Calculated properties

| Formula | Case | Method | Remark | Result |
|---|---|---|---|---|
| a 4-atom Ti cluster on Al(111) | unreacted with the surface | r²SCAN+rVV10 | this method missed its lab check | energy of the heaped or upright form less the flat-lying form 0.99 eV |
| otherwise hydrogen-terminated Si(001) 2x1 surface | reaction CH3* + H* → CH4(g) (recombinative desorption) at the two atoms of one dimer (Si-CH3 and Si-H), 2.36 nm² cell | transition-state theory on HSE06-D3(BJ)//r²SCAN+rVV10 with a CCSD(T) cluster correction | r2SCAN+rVV10 missed its lab check on barriers | log10 of the rate constant in s⁻¹ at 400 °C -9.6; log10 of the rate constant in s⁻¹ at 600 °C -4.3; log10 of the rate constant in s⁻¹ at 800 °C -1.0; log10 of the rate constant in s⁻¹ at 1000 °C 1.3 |
| HfHN_ad → HfN_ad + H_ad on the (100) facet of HfN terminated by both Hf and N | - | r²SCAN+rVV10//rev-vdW-DF2 | this method puts whole depositions too far uphill; the program warned about an electronic state | surface reaction energy ΔE, each adsorbate in its own cell 0.50 eV |
| gas-phase reaction TiCl3(NEtMe) → TiCl3(NHMe) + C2H4 | - | ωB97M-V//PBE0-D3(BJ) | not checked against measurements | 298 K reaction enthalpy 90.5 kJ mol⁻¹; ΔG_rxn at 298 K and 1 bar 41 kJ mol⁻¹; ΔG_rxn at 500 K and 1 bar 7 kJ mol⁻¹; ΔG_rxn at 700 K and 1 bar -28 kJ mol⁻¹ |